First-principles data

formula & space group & case & method & result & observed \\
\hline
lithium tetrachlorogallate & C2/m & sheet, 2-layer & PBEsol+D3(BJ) & CBM depth below vacuum 4.76 eV & - \\
alpha-tantalum & - & Zr on a lattice site (ZrTa), 3.12% Zr substitution & DFT (PBEsol) & near-Fermi-level density of states (DOS, window half-width ≈ 0.4 eV) 1.288 states/eV per atom & - \\
Al$_{5}$PAs$_{4}$ & Cm & - & rSCAN & calculated largest spacing between adjacent energy levels near the Fermi level 1.768 eV; calculated energy of the lowest unoccupied state relative to the highest occupied state 1.768 eV & - \\
SnO2 & P3221 & (0001) surface, 6.3 Å film & SCAN & calculated min. direct gap 1.846 eV & SnO2 (P42/mnm): band gap 3.6 eV (n-type) \\
MgCdI$_{4}$ (magnesium cadmium iodide) & P2$_{1}$/m & - & PBE+D3(BJ) & formation energy per atom -1.08 eV atom⁻¹ & - \\
SnGeO4 & P21/c & (010) surface, 4.6 Å film & PW91 & ionization energy 8.24 eV & - \\
ScP & P63/mmc & (11-20) surface, 5.5 Å film & DFT (PBEsol) & near-Fermi-level density of states (DOS, window half-width ≈ 0.2 eV) 0.370 states/eV per atom & - \\
β-sodium disulfide & - & neutral antisite S on the Na sublattice (SNa) (site 2 of 2), supercell of 32 atoms, under sodium-rich conditions & DFT (r2SCAN) & ΔE$_{f}$ 5.30 eV & - \\
NaTlO$_{2}$ (sodium thallium oxide) & R$\bar{3}$m & O-site N (NO), site fraction 1/14 & MACE-MPA-0 (machine-learned potential) & substitution energy E$_{sub}$ 4.24 eV & - \\
GaAlAs$_{2}$ (gallium aluminum arsenide) & Cm & (010)-oriented surface, 4.0 Å slab & PET-MAD-S 1.6 (machine-learned potential) & surface energy per unit area 0.62 J/m^2 & - \\
Ni4As3Bi & Imm2 & (100) surface, 3.7 Å film & PET-OMat-S (machine-learned potential) & surface energy per unit area 0.39 J/m^2 & - \\
K$_{4}$NaCl$_{5}$ (potassium sodium chloride) & R$\bar{3}$m & Cl-site Se (SeCl) (site 2 of 3), site fraction 1/15 & DFT (PBE) & lattice parameter along the a axis 4.410 angstrom; cell parameter along the c axis 55.03 angstrom; doped-site bond distance d$_{avg}$, averaged over the 6 nearest neighbours 3.295 angstrom; lattice volume change on a per-atom basis 1.495 % & - \\
Pb5SSe2Te2 & R3m & - & PET-OMAD-S (machine-learned potential) & V/N 29.8 A^3/atom & - \\
GdInN$_{2}$ (gadolinium indium nitride) & R$\bar{3}$m & (11$\bar{2}$0)-oriented surface, 5.2 Å slab & HSE06+D3(BJ) & CBM depth below vacuum 3.63 eV & - \\
TiTaSi$_{4}$ (titanium tantalum silicide) & F222 & (110)-oriented surface, 8.3 Å slab & DFT-LDA & E$_{vac}$ − E$_{F}$ 4.43 eV & - \\
YNbPd intermetallic & - & (110) film, ~9 Å thick & DFT (PBEsol) & lattice parameter along the a axis 4.566 angstrom; b 11.51 angstrom; mean NN distance 2.653 angstrom; distance between the outermost atomic planes 7.787 angstrom & - \\